Formula  Space group  Case  Functional  Result
TaNbC2  P-6m2  vanadium substitutional on tantalum (site 1 of 2), sublattice concentration 1/9  PBE  electronic DOS in a window of about ±0.4 eV centered on the Fermi energy 0.448 states/eV per atom
Si2N2O (disilicon dinitride oxide)  Cmc2_1  (010) slab, 11.1 Å thick  PBEsol  ionization potential 6.61 eV